| Compound | Symmetry | Case | Method | Remark | Atomic volume [Å^3/atom] |
|---|---|---|---|---|---|
| BiCdPSi | I2$_{1}$2$_{1}$2$_{1}$ | - | AM05 | - | 26.4 |
| CoReRhSi | F-43m | - | DFT-PBEsol | - | 12.8 |
| Pb3Se2Te | C2/c | - | DFT (LDA) | - | 29.6 |
| Au$_{3}$MgMo$_{2}$ | P4/mmm | - | DFT-HSE06 | - | 16.3 |
| AlTiW$_{2}$ | Imm2 | - | MACE-MPA-0 (machine-learned potential) | - | 15.7 |
| Al$_{3}$CuPd$_{4}$ | P4/mmm | - | DFT-PBEsol | - | 13.8 |
| As$_{2}$NbP$_{2}$Ta | Cm | - | PET-OMAD-S (machine-learned potential) | - | 16.7 |
| F$_{6}$Mg$_{2}$Sr | P-31m | - | DFT-PBEsol | - | 13.6 |
| FeInRh$_{2}$ | R-3m | - | r2SCAN+rVV10 | not the ground state | 14.8 |
| AsCs$_{2}$SbZn$_{2}$ | P-6m2 | - | DFT-r2SCAN | - | 33.8 |
| Ti2Rh4SiGe | Cmmm | +0.75% biaxial strain in the (001) plane | DFT-PBEsol | - | 13.8 |
| SrMgZn2Si2 | P-3m1 | - | BEEF-vdW | - | 20.6 |